Calculated properties

According to r2SCAN+U, sarcopside ferrous phosphate in P21/c has a nearest neighbours (P–O) of 1.53 Å and a nearest neighbours (Fe–O) of 2.04 Å.